Calculated properties

Formula; Case; Functional; Remark; Quadrupole coupling C_Q of ¹⁷O [MHz]
low-density a-InGaZnO4 model with ρ = 5.24 g·cm⁻³; "O atom (bonded to 1 In, 1 Ga and 1 Zn; 3.60 Å from the defect) at interstitial H (charge +1; as a hydroxyl; nearest metals Zn at 2.4 Å, In at 2.6 Å, In at 2.9 Å, In at 3.1 Å and Ga at 3.2 Å)"; HSE06 on r²SCAN geometries; "such values missed their lab check; a learned potential made the glass"; 5.15